First-principles data

SrZn2InSi (strontium zinc indium silicide) [I4mm, tetragonal] was studied in GGA-PBEsol, where its volume equals 20.8 Å³ per atom.